Formula	Space group	Case	Functional	Remark	Result
amorphous In-Zn-O with In:Zn = 1:5	-	O atom (bonded to 2 In and 2 Zn; 2.90 Å from the defect) at an O vacancy holding one H (charge +1; as H on metal; the missing O was bonded to 4 Zn; nearest metals Zn at 1.9 Å, Zn at 1.9 Å, Zn at 2.1 Å, Zn at 2.6 Å and Zn at 3.2 Å)	r2SCAN	such values missed their lab check; a learned potential made the glass	quadrupole coupling C_Q of ¹⁷O -2.35 MHz; field-gradient asymmetry η 0.63
MIM structure with a monoclinic HfO2(010) dielectric, TiN(001) electrodes and 7.5 × 10¹⁴ cm⁻² of excess O	-	Ti atom (bonded to 3 O at 1.92 to 2.19 Å and 3 N at 2.12 to 2.25 Å; bonded to the added O; 0.4 Å outside the electrode's outer plane) at O on N's site (0.3 Å into the electrode from the electrode's outer plane) in a stack	PBEsol ΔSCF on r2SCAN geometries	atoms' shifts narrowly missed their lab check; one small model of the interface	core-level Ti 2p binding-energy shift (relative to the same atom without the defect) 0.18 eV; initial-state part of the Ti 2p shift (relative to the same atom without the defect) 0.31 eV; final-state (screening) part of the Ti 2p shift (relative to the same atom without the defect) -0.13 eV
gaseous SbH(iPr)2	-	name: hydridodiisopropylantimony	ωB97M-V//ωB97X-D3(BJ)	-	change in the cation's energy on relaxing from the neutral's geometry -0.46 eV
cubic boron nitride	-	Mg_B defect, defect charge 0, electron spin 1/2, point symmetry close to C_3v	r2SCAN on HSE06 geometries	-	net spin on all the B atoms -0.02 electrons; net spin on all the Mg atoms 0.02 electrons; net spin on all the N atoms 1.00 electrons
N replacing O near the interface of SiO2 on the polar GaN surfaces	-	SiO2/GaN interface #2 (N-polar, (000-1)), 2.6 Å on the amorphous SiO2 side, bonded to 2 Si	HSE06	one site in one model; this method missed its lab check; includes rebonding	mass-weighted displacement ΔQ between the charge states (+1/0) 8.4 amu^½ Å
thermal ALD of CuAl2 on Al-terminated θ-CuAl2(001) from Cu(hfac)2, then Al(N(CH3)2)3, then H2	-	doses: 10 Pa for 2 s then 100 Pa for 10 s then 100 Pa for 10 s, with 5 s purges, hfac: hexafluoroacetylacetonate	a mean-field microkinetic model on optB88-vdW//rev-vdW-DF2 (worse than guessing on published processes)	this model missed its lab check; the precursor already loosens a ligand as it lands; the model has no sink for the precursor's carbon, so any that stays limits growth; saturation is unsure, as dense layers rebuild the surface; no growth of CuAl2, with solid C favoured; that may be false, as this functional puts deposition too far uphill; not yet steady	net Al growth per cycle (200 °C) -0.023 atoms/nm²; net Cu growth per cycle (200 °C) -0.0078 atoms/nm²
thermal ALD of Mo5Si3 on Si-terminated Mo5Si3(110) from Mo(C6H6)2, then SiHCl3, then H2	-	doses: 10 Pa for 2 s then 100 Pa for 10 s then 100 Pa for 10 s, with 5 s purges	a mean-field microkinetic model on r2SCAN+rVV10//rev-vdW-DF2 (worse than guessing on published processes)	this model missed its lab check; the model has no sink for the precursor's carbon, so any that stays limits growth; some by-products' volatility is assumed; no growth of Mo5Si3; that may be false, as this functional puts deposition too far uphill; the lack of growth may be false, as a ligand can't leave in the model	net Mo growth per cycle (400 °C) 0.00 atoms/nm²; net Si growth per cycle (400 °C) 0.00 atoms/nm²
4H-silicon carbide	-	S_C–O_i complex, 4H polytype, charge +1, spin 1/2, on the quasi-cubic site of C, about C1 symmetry, nucleus: C with 4 Si at 1.87 to 1.89 Å, 2.75 Å from the atom with the most spin	r2SCAN on HSE06 geometries	this charge is never the stable one; in a test radical the isotropic part was over 25% off the all-electron value	isotropic ¹³C hyperfine coupling a 25.7 MHz; axial ¹³C hyperfine coupling b (A∥ = a + 2b) 4.69 MHz
gallium nitride (GaN)	-	Pt_Ga defect, charge +2, spin 1/2, about Cs symmetry, nucleus: Pt with 4 N at 1.96 to 1.98 Å, part of the defect and with the most spin	DD-PBE0 on HSE06 geometries	transition-metal guests' couplings missed their lab check; much of the isotropic part may be the PAW potential's error; the orbital term is left out, and may be large	isotropic ¹⁹⁵Pt hyperfine coupling a -907 MHz
amorphous In-Ga-Zn oxide (In:Ga:Zn = 2:1:2)	-	Zn atom (bonded to 4 O; 3.41 Å from the defect) at an O vacancy with one H 3.5 Å away (charge -1; as H on metal; the missing O was bonded to 1 In, 1 Ga and 1 Zn; the metals nearest to the vacant site are Zn at 1.7 Å, In at 1.9 Å, In at 2.4 Å, Zn at 3.3 Å and In at 3.4 Å)	r2SCAN	such values missed their lab check; a learned potential made the glass; it may ionize in a larger cell; metals trap two of the electrons, and in HSE06 such forms are almost never as stable as charge +1	quadrupole coupling C_Q of ⁶⁷Zn 22.0 MHz; field-gradient asymmetry η 0.83
amorphous In-Ga-Zn oxide (In:Ga:Zn = 3:1:1)	-	O atom (neighbours Ga at 1.81 Å (which has 4 O), Zn at 1.99 Å (4 O), In at 2.17 Å (5 O); 2.47 Å from the defect) at an O vacancy (charge +2; the missing O was bonded to 2 In, 1 Ga and 1 Zn; nearest metals Zn at 2.3 Å, In at 2.5 Å, In at 2.7 Å, Ga at 2.9 Å and In at 3.1 Å), 1 eV broadening, energy scale calibrated to ZnO's measured peak	r2SCAN with half a core hole	such values missed their lab check; a learned potential made the glass	onset of the O K-edge absorption (where the cross-section reaches 0.25 Mb) 531.67 eV; centroid of the O K-edge absorption (over 528 to 548 eV) 538.87 eV; peak energy of the O K-edge absorption (1st of 4 peaks) 534.0 eV; peak energy of the O K-edge absorption (2nd of 4 peaks) 536.6 eV; peak energy of the O K-edge absorption (3rd of 4 peaks) 538.8 eV; peak energy of the O K-edge absorption (4th of 4 peaks) 546.4 eV
Sn substituting for Ti at the (113) twin boundary in C54 TiSi2	-	solute density 1.4 per nm², axis labels chosen so that a < b < c	LAK + Landauer transport	the same calculation in r2SCAN missed its lab check on pure metals' clean boundaries; may not be converged	specific resistance added to the clean boundary's 0.41 fΩ m²; specific resistance 2.07 fΩ m²; mean electron reflection probability 55.6 %; Landauer conductance per area 0.2687 ×10¹⁵ S/m²
monoclinic HfO2	P21/c	Nb on Hf's site next to Si on Hf's site, in its lowest form at each charge	r2SCAN	the supercell may bias an open shell's anisotropy; not checked against measurements	lowest principal value of the elastic dipole (positive if it expands the crystal) (charge -1, Fermi level at the valence band top) -19.9 eV; middle principal value of the elastic dipole (positive if it expands the crystal) (charge -1, Fermi level at the valence band top) -4.6 eV; highest principal value of the elastic dipole (positive if it expands the crystal) (charge -1, Fermi level at the valence band top) 2.6 eV
amorphous In-Ga oxide (In:Ga = 1:5)	-	Ga atom (bonded to 5 O at 1.90 to 2.03 Å) (the lower in coupling of 2 such), defect-free, quenched sample 3	r2SCAN with semicore states	such values missed their lab check; a learned potential made the glass	quadrupole coupling C_Q of ⁷¹Ga -19.0 MHz
an N vacancy near the interface of Al2SiO5 on GaN(0001)	-	6.2 Å into the GaN from interface 2, the N face, (000-1), of GaN against Al2SiO5, at a site bonded to 4 Ga	HSE06	one site in one model	net spin moment (charge state 0) 1 μB; shortest distance across the vacancy, Ga-Ga (charge state 0) 2.84 Å; largest Hirshfeld spin of one atom, on Ga (charge state 0) 0.15 μB
reaction Ni(Me-amd)* → Ni(CH3NC(CH3)NCH2)* + H* on Al-terminated NiAl(100)	-	Me-amd: N,N'-dimethylacetamidinate	rev-vdW-DF2	this method missed its lab check; the barrier may be too low, as DFT didn't follow the whole path	activation barrier from the adsorbed reactant 0.59 eV